Simulation summary

Formula	Case	Functional	Remark	Result
bare β-Si3N4(10-10)	surface Si atom (bonded to 3 N, and to C of the adsorbate; 0.5 Å above the adsorbate-free surface's top heavy atom) beside reacted ZnEt2 (split into C2H5Zn (on N) and C2H5 (on Si)), coverage 0.76 per nm²	r2SCAN on r2SCAN+rVV10 geometries	other products may be lower	Bader charge of Si (ground state) 3.01 e; Bader charge of Si (with the core hole, counting its charge) 2.69 e
O2 adsorbed on bare IrO2(110)	coverage 0.83 per nm², intact	vdW-DF2	the same calculation in r2SCAN+rVV10 missed its lab check; the thin slab distorts	adsorption energy (negative if bound) -1.58 eV